First-principles data

r2SCAN shifted to the HSE06 gap gives AlNbO4 (Pnc2) an onset of direct absorption at 1 per μm of 4.88 eV, a calculated onset above band gap of 0.24 eV, an onset of direct absorption at 10 per μm of 5.08 eV, a direct absorption at 589 nm of 0.00 per μm and an efficiency of an ideal solar cell 0.5 μm thick by direct absorption of 0.0 %.
r²SCAN gives TbPdGa2 (Cmcm) a shear modulus of 54.2 GPa, a Young's modulus of 139 GPa, a Poisson ratio of 0.28, a density of 9.16 g/cm³, a hydrostatic bulk modulus of 107 GPa and a universal anisotropy index of 0.43.
r²SCAN gives B2 Co1 N2 Ni1 Y2 (#115) an elastic constant (C11) of 313 GPa, an elastic constant (C12) of 155 GPa, an elastic constant (C13) of 126 GPa, an elastic constant (C33) of 368 GPa, an elastic constant (C44) of 117 GPa and an elastic constant (C66) of 162 GPa.
HSE06 predicts that C₁₃H₁₁N₃O₃S (#5) has a calculated least direct gap of 2.49 eV and a calculated band gap with spin-orbit coupling of 2.48 eV.
r²SCAN gives Pd2Al13 (P-1) a colour CIELAB (L*) of 91, a colour CIELAB (a*) of 1, a colour CIELAB (b*) of 0.00 and a colour CIELAB (C*) of 1.
r²SCAN gives Zr2PdZn6 (P-3m1) an absorption of a small sphere in water (400 to 700 nm) of 18 μm²/μm³ and an absorption of a small sphere in water (700 to 1350 nm) of 5.0 μm²/μm³.
r2SCAN+rVV10 gives C₁₁H₁₆ClN₅O₂ (#9) an electrons per atom (filled shells, C 2p) of 2.6, a band centre from the valence band top (filled shells, C 2p) of -5.78 eV, an electrons per atom (filled shells, H 1s) of 0.7, a band centre from the valence band top (filled shells, H 1s) of -5.51 eV, an electrons per atom (filled shells, O 2p) of 4.4 and a band centre from the valence band top (filled shells, O 2p) of -3.90 eV.
HSE06 gives Ba2MoO5 (I4mm) a calculated band gap of 4.49 eV.